Computed values

The etch step (*Si)(*SiH)2Si(OH) + H2O(g) + NH3(g) → (*SiH)2Si(OH)2 + *SiH + NH3(g) (H2O breaking the Si-Si back bond, with NH3 as the proton's relay) on Si(110) surface with each topmost Si atom bonded to one H atom (lateral cell size: 1.25 nm²) was studied in r2SCAN+rVV10 (remark: the saddle covers only a later part of the step), where its zero-point correction to the activation barrier (from the adsorbed state) equals -0.10 eV and its zero-point correction to the transition-state energy (relative to the separated reactants) equals 0.06 eV.

The etch step CCl4(g) → CCl3 (on 2 Rh) + Cl (on 3 Rh), where the CCl3 is held only through its Cl, with no bond from its C to the surface (CCl4 breaking its C-Cl bond) on pristine Rh(111) surface (in-plane supercell area: 0.99 nm2) was studied in r2SCAN+rVV10 (remark: r2SCAN+rVV10's magnetism here may be an artefact), where its zero-point correction to the activation barrier (from the adsorbed state) equals -0.02 eV, its zero-point correction to the transition-state energy (relative to the separated reactants) equals -0.03 eV and its zero-point correction to the adsorption energy before reaction equals -0.01 eV.

Within r2SCAN+rVV10, the etch step *In + *OH + HCl(g) → *In-Cl + H2O(g) (HCl turning OH into H2O, with its Cl going to In; once the site has reacted with 1 HCl) on bare a-InGaZnO4 (in-plane supercell area: 1.16 nm2) (remark: one patch of a glass that a learned potential made; the path doesn't form the gaseous product; the reference surface relaxed to a lower form) is found to have a zero-point correction to the activation barrier (from the adsorbed state) of -0.06 eV and a zero-point correction to the transition-state energy (relative to the separated reactants) of -0.02 eV.

Within r2SCAN+rVV10, the etch step HF(g) → F (on 1 Zr) + H (on 1 O) (HF splitting its H-F bond, starting over Zr and O) on hydroxylated monoclinic ZrO2(-111), with 2.3 terminal OH, 2.3 bridging OH and 2.3 H2O per nm² (1.33 nm² cell) is found to have a zero-point correction to the activation barrier (from the adsorbed state) of -0.01 eV, a zero-point correction to the transition-state energy (relative to the separated reactants) of 0.03 eV, a zero-point correction to the adsorption energy before reaction of 0.04 eV and a zero-point correction to the reaction energy (from the separated reactants to the product) of 0.11 eV.

The reaction O-VCl3* + H2O → O-VCl2(OH)* + HCl (co-reactant's ligand exchange; following O-H* + VCl4 → O-VCl3* + HCl; the grafted V is bonded to one O and one OH of the surface) on α-cristobalite SiO2(101) with 4.9 single silanols per nm² (1.63 nm² cell) was studied in r2SCAN+rVV10, where its zero-point correction to the activation barrier (from the adsorbed state) equals -0.13 eV, its zero-point correction to the transition-state energy (relative to the separated reactants) equals -0.01 eV, its zero-point correction to the adsorption energy before reaction equals 0.12 eV and its zero-point correction to the reaction energy (from the separated reactants to the separated products) equals -0.07 eV.

Within r2SCAN+rVV10, the etch step (*Ge)(*Si)(*SiH)GeH + HCl(g) → (*Ge)(*Si)GeHCl + *SiH2 (HCl breaking the Ge-Si dimer bond) on H-covered Si0.5Ge0.5(100) surface (2×1, 1 H on each dimer atom) (reacting Ge (pre-reaction bonds Ge–H 1.54, Ge–Si 2.40/2.46, Ge–Ge 2.44 Å), 2.46 Å bond broken, 1.22 nm² slab cell) (remark: one random arrangement of the alloy) is found to have a zero-point correction to the activation barrier (from the adsorbed state) of -0.06 eV, a zero-point correction to the transition-state energy (relative to the separated reactants) of -0.04 eV, a zero-point correction to the adsorption energy before reaction of 0.03 eV and a zero-point correction to the reaction energy (from the separated reactants to the product) of 0.06 eV.

Within r2SCAN+rVV10, the etch step (*N)3SiF + HF(g) → (*N)2SiF2 + *NH (HF breaking the Si-N back bond) on β-Si3N4(10-10) with surface group densities of 4.5 nm⁻² for NH2 and 4.5 nm⁻² for NH (lateral cell size: 1.32 nm²) is found to have a zero-point correction to the activation barrier (from the adsorbed state) of -0.04 eV, a zero-point correction to the transition-state energy (relative to the separated reactants) of 0.01 eV, a zero-point correction to the adsorption energy before reaction of 0.06 eV and a zero-point correction to the reaction energy (from the separated reactants to the product) of 0.12 eV.

The ligand transfer F* + HBr → Br* + HF, which hands Br to a top In atom (originally bonded to 6 F) on (01-12) surface of InF3 (in-plane supercell area: 1.17 nm2) was studied in r2SCAN+rVV10, where its zero-point correction to the activation barrier (from the adsorbed state) equals -0.02 eV, its zero-point correction to the transition-state energy (relative to the separated reactants) equals 0.02 eV, its zero-point correction to the adsorption energy before reaction equals 0.05 eV and its zero-point correction to the reaction energy (from the separated reactants to the separated products) equals 0.05 eV.

The reaction AlCH3(g) + H* → AlH(CH3)* (insertion in a surface bond) at a surface N atom on AlN(000-1) under H coverage (0.75 ML H (per top-layer atom), cell area 1.00 nm²) was studied in r2SCAN+rVV10, where its zero-point correction to the activation barrier (from the adsorbed state) equals -0.16 eV, its zero-point correction to the transition-state energy (relative to the separated reactants) equals -0.09 eV, its zero-point correction to the adsorption energy before reaction equals 0.07 eV and its zero-point correction to the reaction energy (from the separated reactants to the product) equals 0.00 eV.

The reaction O-H* + Ta(OEt)5 → O-Ta(OEt)4* + EtOH (first ligand exchange) on hydroxylated α-Al2O3(0001) surface with 15.3 nm⁻² of bridging OH (computational cell spanning 1.37 nm^2) was studied in r2SCAN+rVV10 (remark: crowded by its periodic images), where its zero-point correction to the activation barrier (from the adsorbed state) equals -0.12 eV and its zero-point correction to the transition-state energy (relative to the separated reactants) equals -0.15 eV.

Within r2SCAN+rVV10, the etch step (*C)3Si• + CHF3(g) → (*C)3SiF + CHF2(g) (the dangling bond taking F from CHF3) on 4H-SiC(0001), with one H on each top Si atom (0.98 nm² cell) (remark: on the hexagonally stacked one of this polytype's two terraces) is found to have a zero-point correction to the activation barrier (from the adsorbed state) of -0.07 eV, a zero-point correction to the transition-state energy (relative to the separated reactants) of -0.06 eV, a zero-point correction to the adsorption energy before reaction of 0.01 eV and a zero-point correction to the reaction energy (from the separated reactants to the separated products) of -0.07 eV.

Within r2SCAN+rVV10, the etch step (*Ge)SiH(OH)2 → *GeH + Si(OH)2(g) (Si(OH)2 leaving) on Ge(111) surface with each topmost Ge atom bonded to one H atom (lateral cell size: 1.25 nm²) (remark: the group first parts from its back bond) is found to have a zero-point correction to the activation barrier of -0.12 eV.

The reaction OH* + N2H4 → NHNH2* + H2O (surface group's replacement) on hydroxylated β-Ga2O3(010), with 5.8 terminal OH and 5.8 bridging OH per nm² (1.37 nm² cell) was studied in r2SCAN+rVV10, where its zero-point correction to the activation barrier (from the adsorbed state) equals -0.13 eV, its zero-point correction to the transition-state energy (relative to the separated reactants) equals -0.01 eV, its zero-point correction to the adsorption energy before reaction equals 0.11 eV and its zero-point correction to the reaction energy (from the separated reactants to the separated products) equals -0.05 eV.